Calculated properties

MACE-MPA-0 (machine-learned potential) predicts that Cs2NaVI6 (space group P-3m1) has a stiffness matrix element C44 of 2.95 GPa, a Poisson's ratio (Voigt–Reuss–Hill average) of 0.245, a v_L (polycrystal) of 1.891 km s⁻¹, an aggregate shear-wave velocity V_S of 1.099 km s⁻¹ and an elastic Debye temperature θ_D of 101.9 K.